{"compound": "Rb₂FeBr₄", "space_group": "P1̄", "method": "r2SCAN+U+rVV10", "net spin moment [μ_B/atom]": 0.0}
{"compound": "C₁₁H₁₀O₂", "space_group": "P2₁", "method": "r2SCAN+rVV10", "shortest H–O bond length [angstrom]": 0.99, "shortest C–H bond length [angstrom]": 1.08, "shortest C–O bond length [angstrom]": 1.36, "dNN(C–C) [angstrom]": 1.37}
{"compound": "δ′-Ti2N", "space_group": "I41/amd", "method": "r2SCAN", "average Bader charge of Ti [e]": 1.03, "average Bader charge of N [e]": -2.07}
{"compound": "Ba₂CdPuO₆", "space_group": "P2₁/c", "method": "r2SCAN shifted to the HSE06 gap", "theoretical absorption onset energy minus bandgap [eV]": 0.08, "direct absorption onset at α = 10 μm⁻¹ [eV]": 4.21, "direct absorption coefficient at 589 nm [per μm]": 0.00, "maximum theoretical PV efficiency for a 0.5-micrometer-thick absorber (direct absorption only) [%]": 2.5}
{"compound": "Co₃(BO₃)₂", "space_group": "P2₁2₁2", "method": "r2SCAN+U shifted to the HSE06 gap", "static index of refraction (electronic only)": 1.85, "high-frequency dielectric constant": 3.42, "RI at 589 nm": 1.88, "zero-frequency electronic birefringence Δn(0)": 0.027, "birefringence at 589 nm": 0.029, "Abbe number (νd)": 43, "experiment": "Co3(BO3)2 (Pnnm): refractive index 1.89 (at 589 nm, greatest principal value)"}
{"compound": "Na₃CeCr₂Se₆", "space_group": "C2/m", "method": "r2SCAN", "mean atomic volume [Å³/atom]": 23}
{"compound": "Cs₃Li₂CeBr₈", "space_group": "P3̄m1", "method": "r2SCAN+U shifted to the HSE06 gap", "direct absorption onset at α = 1 μm⁻¹ [eV]": 5.16, "theoretical absorption onset energy minus bandgap [eV]": 1.03, "direct absorption onset at α = 10 μm⁻¹ [eV]": 6.53, "direct absorption coefficient at 589 nm [per μm]": 0.00, "maximum theoretical PV efficiency for a 0.5-micrometer-thick absorber (direct absorption only) [%]": 0.0}
{"compound": "Sr₅AuAs₂O", "space_group": "Cmc2₁", "method": "r2SCAN+rVV10", "ħω_p [eV]": 1.40, "r.m.s. Fermi speed [×10⁵ m/s]": 2.58, "interconnect figure of merit ρλ [×10⁻¹⁶ Ω m²]": 70.9, "ωp,min [eV]": 0.62, "ħω_p (max) [eV]": 2.08, "ρλ product along the best axis [×10⁻¹⁶ Ω m²]": 35.8}
{"compound": "K2RhS2", "space_group": "Immm", "method": "r2SCAN", "net spin moment [μ_B/atom]": 0.0}
{"compound": "Ba₃Sr₂Cl₁₀", "space_group": "R3̄m", "method": "HSE06", "theoretical smallest valence-to-conduction band separation at the same k-point [eV]": 6.73, "theoretical band gap in the presence of spin-orbit coupling [eV]": 6.69}
{"compound": "In2S", "space_group": "R-3m", "method": "r2SCAN+rVV10", "formation enthalpy [eV per atom]": -0.4}
{"compound": "KTl₂GaCl₆", "space_group": "P3̄m1", "method": "r2SCAN+rVV10", "electron effective mass in the ab plane [m₀]": 0.61, "c-axis electron effective mass [m₀]": 1.7}
{"compound": "Zr₃Cu₄Si₆", "space_group": "I4/mmm", "method": "r2SCAN", "average interband ε₂ between 800 and 2500 nm": 36}
{"compound": "BaSrZn₅", "space_group": "Pnma", "method": "r2SCAN", "worst-axis resistivity scaling figure of merit ρ0 × λ [×10⁻¹⁶ Ω m²]": 48.3}
{"compound": "Ba₂CeZrS₆", "space_group": "P2₁/c", "method": "r2SCAN+rVV10", "valence-band hole effective mass at an angle of 4° to the reciprocal axis c* [m₀]": 2.3, "hole effective mass at 4° from the a axis [m₀]": 3.0, "mh* along b [m₀]": 3.4}
{"compound": "UTeO₆", "space_group": "P2₁/c", "method": "HSE06", "theoretical smallest valence-to-conduction band separation at the same k-point [eV]": 3.30, "theoretical band gap in the presence of spin-orbit coupling [eV]": 3.03, "theoretical SOC-corrected minimum direct gap [eV]": 3.09}